Computed values

PBE0 run on tetragonal Pb2SnTiO6 in P4/mmm finished: calculated band gap = 4.25 eV